Simulation summary

Compound & System & Theory & Remark & Result \\
\hline
formation of NH2NH* and OH* from N2H4* and O* on the (001) facet of β-Mo2N terminated by both molybdenum and nitrogen & - & optB88-vdW//rev-vdW-DF2 & not checked against measurements & ΔrE for separately adsorbed species -0.30 eV \\
indium gallium oxide (amorphous, 3 In per 1 Ga) & Ga atom (bonded to 5 O at 1.83 to 2.21 Å), defect-free, quenched sample 4 & HSE06 on r2SCAN geometries & such values missed their lab check; a learned potential made the glass & ⁷¹Ga quadrupolar coupling constant C_Q -20.0 MHz \\
gas-phase reaction AlMeF2 → AlF2 + Me & - & a collision-limit estimate on ωB97M-V//PBE0-D3(BJ) & not checked against measurements & log₁₀ of the upper-bound high-pressure-limit rate coefficient in s⁻¹ at 200 °C -22.3; log₁₀ of the upper-bound high-pressure-limit rate coefficient in s⁻¹ at 300 °C -15.3; log₁₀ of the upper-bound high-pressure-limit rate coefficient in s⁻¹ at 400 °C -10.3 \\
single Au atom on suspended single-layer 1T-PtSe2 with one V_Se in the top face & where it lands from below & r2SCAN+rVV10 & - & QB(Au) 0.01 e; nearest-neighbor Au–Se distance 2.69 angstrom \\
AlMe2Cl adsorbed on amorphous SiO2 with 4.1 F per nm² & coverage 0.69 per nm², intact & r2SCAN+rVV10 & one small patch, and a learned potential made the glass; the surface is metastable, as it has a lower form; at best metastable, as a reacted form is lower in r2SCAN+rVV10 & adsorbate charge state from Bader charge analysis (net charge, electron gain negative) 0.05 e; vacuum-level change caused by the adsorbate 0.06 eV \\
reaction TiCp2* → Ti(Cp)* + (Cp)* on Al-terminated Al3Ti(110) & - & rev-vdW-DF2 & this method missed its lab check; a bond is so stretched that an adsorbate may be little more than its pieces & ETS − EIS, with the adsorbed reactant as initial state 0.12 eV \\
SiCO glass without hydrogen (carbon content 9 at.%, represented by Si42C10O64) & one Ar atom, at one cell's bottleneck, in a ring of 9 Si and 9 O atoms, centred 2.46 Å from the nearest atom of the undisturbed glass, closest contact Ar to O 2.61 Å & transition-state theory on r2SCAN+rVV10 & not checked against measurements; the glass is a bond-switching model; uncertain by an order of magnitude or more; a real film may be far more permeable & log10 P at 200 °C for that cell (dilute-gas permeability P in mol/(m·s·Pa)) -19.9; log10 P at 400 °C for that cell (dilute-gas permeability P in mol/(m·s·Pa)) -18.1; log10 P at 900 °C for that cell (dilute-gas permeability P in mol/(m·s·Pa)) -16.3 \\
conversion of SiI* to I* + Si* on a PtSi(011) slab with Si termination (bulk axes b < a < c) & - & RPBE//rev-vdW-DF2 & not checked against measurements & ΔrE for separately adsorbed species -0.32 eV \\
CoSi2 & densely packed step exposing a triangular microfacet (step B) on the (111) facet, fluorite structure, unreconstructed, terrace ending in a whole Si-Co-Si layer, one layer high, from the vicinal (331) surface with terraces 7.6 Å wide, third lowest-energy edge termination in PBEsol at midway chemical potentials, whose least coordinated atom is Co with 4 neighbours, with 1 fewer Si atom per period than the crystal and its terraces would have & RPBE on rescaled PBEsol geometries & the same calculation in r2SCAN+rVV10 missed its lab check & step-edge formation energy per repeat (Δμ at the centre of the window between the elemental limits) 1241 meV; step formation energy β per unit length (chemical potentials halfway between the elemental limits) 325.9 meV/Å; step formation energy per period in the Co-rich limit (μ_Co of pure Co) 923 meV; step formation energy per period in the Si-rich limit (μ_Si of pure Si) 1559 meV \\
the reaction C2H5* + O* → C2H4* + OH* on Co(0001) & - & rev-vdW-DF2 & this method missed its lab check & E_act vs. separately adsorbed reactants 0.93 eV \\
gaseous BF3(SMe2) & name: (dimethyl sulfide)trifluoroboron & ωB97X-D3(BJ) & - & zero-point energy 2.464 eV \\
bare C54-TiSi2(001) & surface Ti atom (bonded to 8 Si, and to S of the adsorbate; level with the adsorbate-free surface's top heavy atom) beside intact adsorbed MeSH, coverage 0.64 per nm² & r2SCAN on r2SCAN+rVV10 geometries & the thin slab distorts; the surface is metastable, as it has a lower form & ground-state partial charge on Ti from Bader analysis 1.27 e; atoms-in-molecules (AIM) charge on Ti with the core vacancy present and its charge counted 0.87 e \\